Calculated properties

- V14CrIr (Cmmm): r²SCAN plasma frequency 5.01 eV, rms Fermi velocity 3.30 ×10⁵ m/s, resistivity times mean free path 7.08 ×10⁻¹⁶ Ω m², lowest plasma frequency 4.11 eV, highest plasma frequency 6.07 eV, resistivity times mean free path along best axis 4.89 ×10⁻¹⁶ Ω m²
- C7H10CuN2O6 (No. 2): r2SCAN+rVV10 mean Bader charge (N) -1.13 e, mean Bader charge (H) 0.33 e, mean Bader charge (Cu) 1.16 e, mean Bader charge (C) 0.73 e, mean Bader charge (O) -1.21 e
- NiMn2Fe3(PO4)6 (P1): r2SCAN+U hole mass (at 12° from [011]) 2.9 m_e, hole mass (at 7° from [01−1]) 8.2 m_e, hole mass (at 11° from the normal to the bc plane) 13 m_e
- CuHfRhZr (No. 38): r²SCAN mean Bader charge (Hf) 1.53 e, mean Bader charge (Zr) 1.50 e, mean Bader charge (Rh) -1.80 e, mean Bader charge (Cu) -1.23 e